Computed values

WMo3Ru4 (P-6m2); HSE06 (remark: doubtful: it includes the strain energy of another functional's geometry); E_form 0.1 eV atom⁻¹
Ag6GeSO8 (I41/amd); SCAN (remark: doubtful: it includes the strain energy of another functional's geometry); E_form -0.9 eV atom⁻¹
Sr2ZnO2I2 (I4/mmm), freestanding sheet, layer number N = 1; PBEsol (remark: doubtful: it includes the strain energy of another functional's geometry); E_form -2.0 eV atom⁻¹
CoNi2Au3Sn6 (C2/m); HSE06; E_form -0.1 eV atom⁻¹
ZrTi3N2 (Amm2); MS1 (remark: doubtful: it includes the strain energy of another functional's geometry); E_form -1.3 eV atom⁻¹
gallium orthoniobate (GaNbO4) (Pnc2); HSE06; E_form -2.4 eV atom⁻¹
Ca3MgO4 (Cmmm); MACE-MPA-0 (machine-learned potential); E_form -3.0 eV atom⁻¹
Ta2WTe6 (C2/m); r²SCAN+D3(BJ); E_form -0.3 eV atom⁻¹
Rh5Cu2 (Immm); HSE06 (remark: doubtful: it includes the strain energy of another functional's geometry); E_form 0.1 eV atom⁻¹
CaHOF (Pmn21); r2SCAN; E_form -2.8 eV atom⁻¹
Lu2SnCl2 (P-3m1), sheet, 1 layer; HSE06+D3(BJ) (remark: doubtful: it includes the strain energy of another functional's geometry); E_form -1.5 eV atom⁻¹
Au2SnSb (R3m); PBEsol; E_form -0.1 eV atom⁻¹
Ag7Cu (Cmmm); optPBE-vdW (remark: doubtful: it includes the strain energy of another functional's geometry); E_form 0.0 eV atom⁻¹
Sc2RuPd (P4/mmm); r2SCAN; E_form -0.9 eV atom⁻¹
bismuth orthoborate (BiBO3) (P21/c); HSE06; E_form -1.9 eV atom⁻¹
YHBrI (P-3m1); rVV10; E_form -1.6 eV atom⁻¹
Ba2Sr2Zn3F14 (P3); PBEsol; E_form -3.2 eV atom⁻¹
Mg3PdAu5Zn3 (Imm2); AM05 (remark: doubtful: it includes the strain energy of another functional's geometry); E_form -0.4 eV atom⁻¹
MgSc2Zn (P4/mmm); r2SCAN; E_form -0.2 eV atom⁻¹
Ba3Zn2Sn3Pb (Cm); r2SCAN; E_form -0.6 eV atom⁻¹
Co4Ni3Pt2Cu (Cm); r2SCAN; E_form 0.0 eV atom⁻¹
Sc5Ag4In (P4/mmm); PET-OMAD-S (machine-learned potential); E_form -0.3 eV atom⁻¹
TaMnNi3Rh3 (Amm2); PBEsol; E_form -0.3 eV atom⁻¹
SrMgNiGa (R3m); HSE06 (remark: doubtful: it includes the strain energy of another functional's geometry); E_form -0.2 eV atom⁻¹
Hf6In5Sb (Cmmm); r2SCAN; E_form -0.2 eV atom⁻¹
HfTiS2Se2 (Pm); rev-vdW-DF2; E_form -1.4 eV atom⁻¹
Sr2Ag2ZrSe2S3 (C2/m); BLYP (remark: doubtful: it includes the strain energy of another functional's geometry); E_form -1.4 eV atom⁻¹
Cu2ZnSiSe2Te2 (Fmm2); LAK (remark: doubtful: it includes the strain energy of another functional's geometry); E_form -0.3 eV atom⁻¹
MgZn2Se2Te (Cm); PBEsol; E_form -0.7 eV atom⁻¹
Ta2Mo4B3C (Amm2); PBEsol; E_form -0.3 eV atom⁻¹
VMoSiGe3 (Cm); PET-OMat-S (machine-learned potential); E_form -0.2 eV atom⁻¹
hafnium germanate (HfGeO4) (P-421m); r2SCAN; E_form -2.7 eV atom⁻¹